Computed values

Task: estimate the HSE06 result for LiAg₃O₂ (space group Ibam, #72).
Answer: calculated least direct gap 1.86 eV, density 7.03 g/cm³ and energy above competing phases 7 meV/atom
In the lab, LiAg3O2 (Ibam) shows a density of 7.04 g/cm³.